Bi3Al2In (No. 119)
functional: DFT-PBEsol
remark: doubtful
shear modulus (Hill average): 18.24 GPa
Young's modulus (Hill average): 47.58 GPa
elastic constant C11: 66.45 GPa
elastic constant C12: 24.08 GPa
elastic constant C13: 31.46 GPa
elastic constant C33: 57.34 GPa

wurtzite ZnTe (P63mc)
functional: Stillinger-Weber (force field)
bulk modulus: 51 GPa
experimental value: ZnTe (cubic ZnS type, F-43m): bulk modulus 51 GPa (mean cation polyhedral modulus, equals crystal's by symmetry)

Al2GaInN4 (No. 111), +1% uniaxial strain along [100]
functional: HSE06@PBE
calculated band gap: 2.88 eV

SrHfSe3 (Pm-3m)
functional: LAK
lowest optical phonon at the zone centre (negative if imaginary): -68.50 cm⁻¹

HfTi3C3N (R3m), -0.5% biaxial strain in the (0001) plane
functional: DFT-PBEsol
strain normal to the (0001) plane: 0.259 %

Nb2Ta2HfC5 (No. 44), +1% biaxial strain in the (001) plane
functional: DFT-PBE
lattice constant a: 3.225 Å
lattice constant b: 4.545 Å
lattice constant c: 15.87 Å
density: 11.23 g/cm³
mean distance to the nearest neighbour: 2.250 Å
shortest distance from Hf to its first shell of neighbours: 2.273 Å

ScCuSTe (Pmm2)
functional: DFT-PBEsol
calculated band gap: 0.00 eV

WHfEuLiO6 (No. 216)
functional: SevenNet-0 (machine-learned potential)
remark: without LO-TO splitting
highest zone-center phonon: 855 cm-1

AgInGa2 (C2/m)
functional: DFT-PBE
formation energy: 0.03 eV/atom

TiNbGe2 (No. 65)
functional: DFT (LDA)
density of states within about 0.2 eV of the Fermi level: 0.527 states/eV per atom
mean Fermi velocity: 4.145 10⁵ m/s

MnCo (No. 166), on the lattice of CoAl
functional: DFT-PBEsol
magnetic moment: 1.92 μB/atom

ordered CoHg1.5Cd0.5 (No. 65)
functional: DFT-PBE
lattice constant a: 9.234 Å
lattice constant b: 9.243 Å
lattice constant c: 2.863 Å